Calculated properties

- Al3 V5 (C2/m, #12), tungsten atom occupying a vanadium lattice site (next to 4 Al and 8 V), sublattice concentration 1/20: r2SCAN density of states within about 0.4 eV of the Fermi energy 0.772 states/eV per atom
- Ca1 Sn2, (10-10)-cut slab, roughly 12 Å in thickness, outermost Sn sites occupied by Pb: PBEsol density of states within about 0.2 eV of the Fermi energy 0.392 states/eV per atom
- Pt1 Ru4 Sc5 (P4/mmm, #123), (101) slab, slab thickness = 9.4 Å: HSE06 density of states within about 0.2 eV of the Fermi energy 0.574 states/eV per atom
- Ga1 In3 Se3 Te1 (Cm, #8), bismuth atom occupying a tellurium lattice site (next to 3 In), sublattice concentration 1/6: rVV10 theoretical occupied-unoccupied gap 0.000 eV
- Mg4NiAu2 (R-3m), (10-10) surface, 5.2 Å film: PBEsol specific surface energy 1.17 J/m²
- N4 Ti3 V2 (C2/m, #12), (001) slab, slab thickness = 12.4 Å: LDA (remark: doubtful: it includes the strain energy of another functional's geometry) specific surface energy 2.89 J/m²
- Al3 Co2 Ru1 (P4/mmm, #123), neutral missing ruthenium atom, simulation box of 24 atoms: vdW-DF-cx density of states within about 0.4 eV of the Fermi energy 0.469 states/eV per atom
- pseudobrookite-type Sc2TiO5: MACE-MPA-0 (machine-learned potential) volume per atom 12.9 Å³/atom
- Pb1 Se2 (I4/mcm, #140), bismuth atom occupying a lead lattice site, sublattice concentration 1/8: r2SCAN+SOC theoretical occupied-unoccupied gap 0.000 eV
- Ga2 Rh2 Sr1 (P4/nmm, #129): HLE17 density of states within about 0.2 eV of the Fermi energy 0.377 states/eV per atom
- RuCoGaGe (F-43m), (110) surface, 8.3 Å film: AM05 work function Φ 4.63 eV
- Ca1 La2 Te3, (10-10)-cut slab, film thickness ~12 Å, {211}-oriented with respect to the parent cubic axes, Y in place of the outermost La: r2SCAN density of states within about 0.2 eV of the Fermi energy 0.676 states/eV per atom
- S6 Sb1 Ta3 Te5 W3 (Cm, #8), intermediate pair: r2SCAN+D3(BJ) (remark: doubtful: the cells may differ in a second way, such as a distortion that only some of them made, so their differences needn't come from the stated change) binding energy Eb of the defect pair (negative for attraction) -0.717 eV
- Ga4 Ir1 La2 Pt3 (P-4m2, #115), neutral native gallium interstitial, simulation box of 30 atoms: r2SCAN+rVV10 density of states within about 0.4 eV of the Fermi energy 0.476 states/eV per atom
- Ge2 Ir1 Ti2 (P4/mnc, #128): PBEsol density of states within about 0.4 eV of the Fermi energy 0.651 states/eV per atom
- Ag1 Al4 Co2 (R-3m, #166), (11-20) slab, slab thickness = 4.2 Å: MS0 density of states within about 0.2 eV of the Fermi energy 0.563 states/eV per atom, spin polarization near the Fermi level 14.08 %, highest spin moment of any atom 1.585 Bohr magnetons